DFT results

InGaZnO₄ (amorphous), interstitial H (charge 0; as H on metal; nearest metals Zn at 1.7 Å, Zn at 2.0 Å, Ga at 2.7 Å, Zn at 2.9 Å and In at 3.2 Å) / r2SCAN (remark: not checked against measurements; a learned potential made the glass; this form is never the stable one in HSE06) / second-moment width √M2 of the full In, Ga and H ESR hyperfine envelope: 16.5 mT / standard deviation of the complete electron paramagnetic resonance line shape from hyperfine coupling to all indium, gallium and hydrogen nuclei but the single largest contributor: 4.7 mT / spin-density participation ratio normalised to a cell of about 170 atoms: 0.036